Calculated properties

Calculations on the vapor-phase conversion of TaH3I2 and SiH4 into TaH4I and SiH3I by exchange of ligands with CCSD(T)//ωB97X-D3(BJ) (remark: not checked against measurements) yield a reaction enthalpy at 298 K of 132.0 kJ/mol.
With LAK + Landauer transport, we obtain for Ta at the Σ17 (410)[001] symmetric tilt grain boundary in fcc Cu (substituting for Cu, 3.79 solute atoms per nm²) (remark: the same calculation in r2SCAN missed its lab check on pure metals' clean boundaries; may not be converged) a specific resistance added to the clean boundary's of 0.439 fΩ m², a specific resistance of 0.572 fΩ m², a mean electron reflection probability of 39.3 % and a Landauer conductance per area of 0.6872 ×10¹⁵ S/m².
Calculations on the reaction NiCl2* + Si* → NiCl* + SiCl* on Ni/Si-terminated NiSi(111) precovered with 2.6 Si per nm² (1.16 nm² cell) with optB88-vdW//rev-vdW-DF2 (remark: the same calculation in rev-vdW-DF2 missed its lab check on clean surfaces' barriers) yield an energy of the transition state less that on the clean surface, both relative to the gas of 1.13 eV.
Calculations on an O atom (bonded to 3 In and 1 Zn; 3.54 Å from the defect) at interstitial H (charge +1; as a hydroxyl; nearest metals In at 2.6 Å, In at 2.7 Å, In at 2.7 Å, Zn at 2.8 Å and In at 2.9 Å) in amorphous In-Zn mixed oxide with a molar In-to-Zn ratio of 2:1 with LAK on r2SCAN geometries (remark: such values missed their lab check; a learned potential made the glass; includes a lasting rearrangement of the glass) yield a quadrupole coupling C_Q of ¹⁷O of 1.21 MHz.
With HSE06 hybrid DFT, we obtain for the Al–Mo complex (Al_In–Mo_In) in bixbyite indium oxide (space group Ia-3) (charge +1, spin 1, on the In site with 6 O at a mean 2.18 Å and the In site with 6 O at a mean 2.19 Å, about C1 symmetry, nucleus: In with 6 O at 2.11 to 2.28 Å, 3.37 Å from the atom with the most spin) (remark: the isotropic part lacks core polarization) a principal ¹¹⁵In hyperfine value (smallest in size) of 68.5 MHz, a principal ¹¹⁵In hyperfine value (middle in size) of 68.6 MHz and a principal ¹¹⁵In hyperfine value (largest in size) of 72.0 MHz.
With G0W0@ωB97X-D3(BJ)//ωB97X-D3(BJ), we obtain for gaseous RhH(PF3)4 (name: hydridotetrakis(trifluorophosphine)rhodium) (remark: not checked against measurements) a binding energy of occupied level 13 (counted from the highest, with levels of like energy grouped) of 19.5 eV, a binding energy of occupied level 14 (counted from the highest, with levels of like energy grouped) of 19.6 eV, a binding energy of occupied level 15 (counted from the highest, with levels of like energy grouped) of 20.0 eV, a binding energy of occupied level 16 (counted from the highest, with levels of like energy grouped) of 22.8 eV, a binding energy of occupied level 17 (counted from the highest, with levels of like energy grouped) of 38.6 eV and a binding energy of occupied level 18 (counted from the highest, with levels of like energy grouped) of 40.0 eV.
With rev-vdW-DF2, we obtain for CH3OH adsorbed on Mo(321) precovered with 9.0 CO per nm² (1.11 nm² cell) (remark: the layer has a lower arrangement that the search missed; the search may have missed a lower arrangement of the layer) a shortest bond from adsorbate O to surface Mo of 2.16 Å, a longest C-H bond length within the adsorbate of 1.10 Å, a C-O bond length within the adsorbate of 1.45 Å and a O-H bond length within the adsorbate of 1.01 Å.
Calculations on a Se dopant on a N site in ordered Ga0.125Al0.875N (space group Cm) (an ordered alloy, on the 4b site with 3 Al + 1 Ga neighbours at a mean 1.90 Å) with r2SCAN with HSE06 band edges (remark: a lower state may be missing; a further charge may be stable; this method missed its lab check) yield a highest stable charge of 1 e and a lowest stable charge of 0.00 e.
With RPBE//r2SCAN+rVV10, we obtain for the reaction SiH2Cl* + H* → SiH2* + HCl(g) (elimination from an adsorbed fragment; the group's Cl leaves with the other site's H) at the two atoms of one dimer (Ge-SiH2Cl and Ge-H) on otherwise H-covered Ge(001)-2×1 (2.56 nm² cell) (remark: not checked against measurements; a lower path may exist) an activation barrier (largest rise from a minimum to a saddle) of 2.46 eV.
Calculations on a Zn atom (neighbours O at 1.98, 2.00 and 2.02 Å; H at 1.62 Å; nearest metal Zn at 2.80 Å; 1.62 Å from the defect) at an O vacancy holding two H (charge 0; as two H on metals; the missing O was bonded to 1 In and 3 Zn; nearest metals Zn at 1.8 Å, In at 1.8 Å, Zn at 2.2 Å, Zn at 2.7 Å and In at 3.2 Å) in amorphous In-Zn oxide (In:Zn = 1:2) with LAK on r2SCAN geometries (remark: such values missed their lab check; a learned potential made the glass) yield a quadrupole coupling C_Q of ⁶⁷Zn of 29.7 MHz and a field-gradient asymmetry η of 0.52.
With PBE0-D3(BJ)/SMD//B3LYP-D4, we obtain for the aqueous cleavage of the Si-N bond of Si(NH2)3-N(SiH3)2 (a cluster model of silicon nitride) by HF with H3PO4 (3 further explicit waters, etchant at 1 mol/L, its parts already together, associative path) (remark: this method missed its lab check; the change with temperature is unreliable; probably overstates the barrier, as another protonated group would leave first; rough, as its top isn't a saddle; ωB97M-V's Si-N barriers are far below those from measured etch rates) a log10 of the Eyring rate per bond in s⁻¹ (80 °C, 1 mol/L of preassociated etchant) of -3.8 and a log10 of the Eyring rate per bond in s⁻¹ (160 °C, 1 mol/L of preassociated etchant) of -0.7.
Calculations on an N vacancy with added H near the interface of Si3N4 on the polar faces of Al0.25Ga0.75N (1.4 Å into the Al0.25Ga0.75N from interface 1, the metal face, (0001), of Al0.25Ga0.75N against Si3N4) with HSE06 hybrid DFT (remark: one site in one model; the passivant doesn't stay bonded at the defect; its depth differs with its charge) yield a net spin moment (charge state +3) of 1 μB, a length of the H atom's shortest bond, to N (charge state +3) of 1.026 Å, an intrinsic atomic orbital (IAO) charge of the H atom (charge state +3) of 0.32 e and a largest Hirshfeld spin of one atom, on Ga (charge state +3) of 0.17 μB.